1. C36H28CuN2O2 (space group P-1): r²SCAN+rVV10 nearest neighbours (H–C) 1.08 Å, nearest neighbours (C–O) 1.29 Å, nearest neighbours (N–C) 1.31 Å, nearest neighbours (C–C) 1.36 Å, nearest neighbours (Cu–O) 1.90 Å
2. KMgTiBr6 (space group Cc): r²SCAN+U+rVV10 mean spins with what they induce (Ti) 1 μB
3. Ba2In2O5 (space group Pmm2): r²SCAN shifted to the HSE06 gap refractive index at long wavelengths 2.02, electronic permittivity 4.06, refractive index at 589 nm 2.10, birefringence at long wavelengths 0.106, birefringence at 589 nm 0.121, onset of direct absorption at 1 per μm 2.90 eV
4. Ga4SnO7 (space group Pmn2_1): r²SCAN mean electron effective mass 0.76 electron masses
5. Na3PrAc2Te6 (space group C2/m): r²SCAN+rVV10 shifted to the HSE06 gap refractive index at 589 nm (at 36° from c) 2.71, refractive index at 589 nm (at 47° from a) 2.88, refractive index at 589 nm (along b) 2.89
6. LaPd10Pt2 (space group Fmmm): r²SCAN absorption of a small sphere in water (400 to 700 nm) 16 μm²/μm³, absorption of a small sphere in water (700 to 1350 nm) 4.1 μm²/μm³
7. TbEr2YN4 (space group P2/m): r²SCAN volume 14 Å³ per atom
8. RbCeRhS3 (space group P21/m): r²SCAN+rVV10 field gradient Vzz (Rb) -3.29 ×10²¹ V/m², field gradient's asymmetry (Rb) 0.24, quadrupole coupling size (Rb) 10.6 MHz, highest NQR line (Rb) 5.37 MHz, field gradient Vzz (Rh) -6.48 ×10²¹ V/m², field gradient's asymmetry (Rh) 0.79